## Al2Co8NbTi (space group #156), neutral Al-on-Co antisite defect (site 4 of 4), 36-atom cell, μi = μi(pure element)
BEEF-vdW results
remark: doubtful: it includes the strain energy of another functional's geometry
formation energy: -0.58 eV

## CuTi3 (space group #123), neutral vacancy on the Ti sublattice (next to 12 Ti), 32-atom simulation cell, Cu-rich chemical potentials
HSE06 results
remark: doubtful: it includes the strain energy of another functional's geometry
formation energy: 3.75 eV

## AlCuRhTi (space group #216), neutral vacancy on the Cu sublattice, 32-atom cell, μi = μi(pure element)
PBEsol results
formation energy: 0.73 eV

## Pt4Si (space group #129), neutral interstitial H, 40-atom simulation cell, Si-rich chemical potentials
optB88-vdW results
remark: doubtful: it includes the strain energy of another functional's geometry
formation energy: 0.57 eV

## YRhPt (space group Imma), neutral Y-on-Pt antisite, 36-atom cell, from the pure elements
MS-B86bl results
remark: doubtful: it includes the strain energy of another functional's geometry
formation energy: 2.19 eV

## AuCu5 (space group #189), neutral vacancy on the Cu sublattice (next to 2 Au and 10 Cu), 36-atom simulation cell, Cu-rich chemical potentials
N12 results
remark: doubtful: it includes the strain energy of another functional's geometry
formation energy: 1.08 eV

## CaF8HfLi2 (space group #82), neutral vacancy on the F sublattice (next to 1 Li), 24-atom cell, μi = μi(pure element)
MS1 results
remark: doubtful: it includes the strain energy of another functional's geometry
formation energy: 6.45 eV

## Ag2Cu (space group #164), neutral Ag-on-Cu antisite defect (12-fold site), 36-atom simulation cell, Cu-rich chemical potentials
r2SCAN results
formation energy: -0.24 eV

## As7B2GaIn4 (space group #44), neutral vacancy on the B sublattice, 28-atom cell, μi = μi(pure element)
PBEsol results
formation energy: 0.02 eV

## AuMg2Zn3 (space group #69), neutral vacancy on the Mg sublattice (next to 4 Au, 2 Mg and 8 Zn), 36-atom cell, μi = μi(pure element)
r2SCAN results
remark: doubtful
formation energy: 1.43 eV

## Cu4La3O2P4 (space group #139), neutral vacancy on the P sublattice (5-fold site), 26-atom cell, μi = μi(pure element)
MACE-MPA-0 (machine-learned potential) results
formation energy: 1.35 eV

## HfTiMoPd (space group P4mm), neutral Hf-on-Pd antisite, 32-atom cell, from the pure elements
PBEsol results
formation energy: 2.05 eV